Calculations on a free-standing slab model of the anatase (I41/amd) TiO₂ (101) surface containing 6 cation layers (2×1 cell, bare, doped with 1 Si for Ti per 39 Å² cell, dopants in the middle layers) with LDA on r2SCAN+rVV10 geometries (remark: not checked against measurements) yield a solution energy (taking up α-cristobalite and giving off rutile TiO2) of 0.596 eV per Si and a magnitude of the change on doping in the vacuum-level step of 0.02 eV.
With LDA on r2SCAN+rVV10 geometries, we obtain for a free-standing (-111) slab of monoclinic (P21/c) Hf₀.₅Zr₀.₅O₂ with 6 cation layers (Hf and Zr in alternate planes, 2×1 cell, bare, doped with 1 Si for Hf per 88 Å² cell, dopants in the second cation layer) (remark: not checked against measurements) a solution energy (taking up α-cristobalite and giving off monoclinic HfO2) of 2.010 eV per Si and a change on doping in the vacuum-level step (face near the dopants minus far face) of -0.15 eV.
Calculations on a free-standing (110) film of 6 cation layers cut from rutile (P42/mnm) GeO2 (2×1 cell, bare, doped with 1 Si for Ge per 36 Å² cell, dopants in the middle layers) with one-shot HSE06 on r2SCAN+rVV10 orbitals and geometries (remark: not checked against measurements) yield a solution energy (taking up α-cristobalite and giving off rutile GeO2) of 0.840 eV per Si.